Simulation summary

Q: What does r²SCAN+U give for Cr2Ta2O11 (P21/m, No. 11)?
A: The magnetization M is 0.00 Bohr magnetons per atom.